Computed values

compound; case; method; remark; result
amorphous In-Ga oxide (In:Ga = 2:1); O atom (bonded to 2 In and 2 Ga at 1.84 to 2.59 Å), defect-free, quenched sample 2; DFT-r2SCAN; "such values missed their lab check; a learned potential made the glass"; "oxygen-17 quadrupolar coupling C_Q 4.00 MHz; ηQ 0.61"
amorphous InGaZnO_x (In/Ga/Zn molar ratio 2/2/1); O atom (bonded to 2 In and 2 Zn at 1.96 to 2.23 Å), defect-free, quenched sample 5; HSE06 on r2SCAN geometries; "such values missed their lab check; a learned potential made the glass"; oxygen-17 quadrupolar coupling C_Q -1.95 MHz
amorphous InGaZnO_x (In/Ga/Zn molar ratio 1/4/1); O atom (bonded to 3 Ga at 1.80 to 1.93 Å), defect-free, quenched sample 2; DFT-r2SCAN; "such values missed their lab check; a learned potential made the glass"; "oxygen-17 quadrupolar coupling C_Q 4.11 MHz; ηQ 0.70"
In2O3 in the amorphous phase; O atom (bonded to 4 In at 2.12 to 2.47 Å), defect-free, quenched sample 3; DFT-r2SCAN; "such values missed their lab check; a learned potential made the glass"; "oxygen-17 quadrupolar coupling C_Q -2.39 MHz; ηQ 0.71"
amorphous InGaZnO_x (In/Ga/Zn molar ratio 2/1/1); O atom (bonded to 2 In and 1 Ga at 1.83 to 2.17 Å), defect-free, quenched sample 7; LAK on r2SCAN geometries; "such values missed their lab check; a learned potential made the glass"; oxygen-17 quadrupolar coupling C_Q 5.57 MHz
amorphous InGaZnO_x (In/Ga/Zn molar ratio 5/1/3); "O atom (of a hydroxyl; neighbours In at 2.18 Å (which has 6 O), In at 2.19 Å (6 O), In at 2.27 Å (5 O); H at 0.984 Å; 0.98 Å from the defect) at interstitial H (charge +1; as a hydroxyl; nearest metals In at 2.3 Å, In at 2.5 Å, In at 2.6 Å, Ga at 2.6 Å and In at 3.2 Å)"; DFT-r2SCAN; "such values missed their lab check; a learned potential made the glass"; "oxygen-17 quadrupolar coupling C_Q -4.95 MHz; ηQ 0.41"
InGaZnO4 in the amorphous phase; "O atom (bonded to 2 In and 1 Ga; 3.60 Å from the defect) at interstitial H (charge -1; as H on metal; nearest metals Zn at 1.7 Å, In at 2.1 Å, Zn at 2.9 Å, Ga at 3.0 Å and In at 3.2 Å)"; LAK on r2SCAN geometries; "such values missed their lab check; a learned potential made the glass; usually not the lowest form at this charge; includes a lasting rearrangement of the glass"; oxygen-17 quadrupolar coupling C_Q 4.30 MHz
amorphous InGaZnO_x (In/Ga/Zn molar ratio 2/3/1); "O atom (bonded to 1 In and 2 Ga; 3.78 Å from the defect) at interstitial H (charge -1; as H on metal; nearest metals Zn at 1.6 Å, Ga at 2.6 Å, Ga at 2.7 Å, Ga at 3.1 Å and Ga at 3.1 Å)"; HSE06 on r2SCAN geometries; "such values missed their lab check; a learned potential made the glass; usually not the lowest form at this charge"; oxygen-17 quadrupolar coupling C_Q 5.80 MHz